{"formula": "vanadium disulfide", "case": "nanosheet, fixed TaS2 cell", "xc": "PBE", "lowest optical phonon frequency at Γ (imaginary shown as negative) [cm-1]": 170.7}